Compound, System, Theory, Remark, Si-H bond length in the transition state (breaking bond) [angstrom], "Imaginary frequency of the transition state (magnitude, rigid slab) [cm⁻¹]", Transition-state net Bader charge of the adsorbate [e], Zero-point energy correction to the forward activation energy [eV]
decomposition of SiH2Cl2* to SiHCl2* + H* over silicon-terminated tetragonal WSi2(112) with preadsorbed chlorine (8.0 atoms/nm²), slab area 1.24 × 10⁻¹⁴ cm² per cell, rev-vdW-DF2, "the layer has a lower arrangement that the search missed; the surface itself rearranges; counts from the reactant's rearranged layer; the top may be too high, as its layer is in a higher form than the reactant's; may include a further rebuilding of the surface", 1.85, 136, -0.32, -0.05